1. GaAl5SbAs5 in P3m1, ε_biax = -3% in the (0001) plane: GFN1-xTB (tight binding) volume 21.7 Å³/atom
2. MgAg2SnSSe3 in Cm: r2SCAN+SOC volume 26.4 Å³/atom
3. InAl2N3 in Cc: r2SCAN+SOC volume 11.9 Å³/atom
4. MgZn5Te2Se4 in Cm: MACE-MPA-0+D3(BJ) (machine-learned potential) volume 25.2 Å³/atom